Simulation summary

DFT (r2SCAN) run on GaAs in No. 216, Zn_Ga at the As-core Lomer edge dislocation, Burgers vector 1/2⟨110⟩, line along ⟨110⟩, glide plane (001), core structure: 5/7 ring, one defect per 16.0 Å of line (remark: this method missed its lab check in Si; the clean dislocation would itself be charged; includes the potential of a charged line, which depends on the cell; the crystal between the cell's cores is strongly sheared) finished: segregation energy to the dislocation for charge state -1, sign chosen so that positive means attraction = 0.71 eV
DFT (r2SCAN) run on SiC in No. 186, nitrogen interstitial at the 90-degree Si-core basal-plane Shockley partial, 4H polytype, Burgers vector 1/3⟨1-100⟩, line along ⟨11-20⟩, glide plane (0001), core structure: glide set, with the single-period reconstruction, one defect per 12.3 Å of line (remark: this method missed its lab check in Si) finished: segregation energy to the dislocation for charge state 0, sign chosen so that positive means attraction = 3.67 eV, segregation energy to the dislocation for charge state +1, sign chosen so that positive means attraction = 4.12 eV, segregation energy to the dislocation for charge state -1, sign chosen so that positive means attraction = 3.79 eV